Task: estimate the PBE+U result for BaAg2V2O7 (I4/mmm, tetragonal).
Answer: cell length a 3.879 angstrom and c 20.95 angstrom

Q: What does DFT-LDA give for ScBa2TaO6 (P4/mmm, tetragonal) (P4/mmm atomic arrangement with 67% mixed pairs) (remark: doubtful: it includes the strain energy of another functional's geometry)?
A: The ΔE relative to the Pmm2 configuration is -35.77 meV per atom.

Task: estimate the PET-OMAD-S+D3(BJ) (machine-learned potential) result for Ge3N4 (I-43d).
Answer: V/N 11 Å³ per atom

Task: estimate the MACE-MPA-0+D3(BJ) (machine-learned potential) result for As2Si3O9 (P63/m, hexagonal).
Answer: E_form -2.4 eV per atom